Calculated properties

formula; symmetry; functional; electron effective mass [m₀]
BaTiS3 (barium titanium trisulfide); No. 36; r²SCAN; 0.52
NaWF6; No. 2; r²SCAN+U+rVV10; 36.00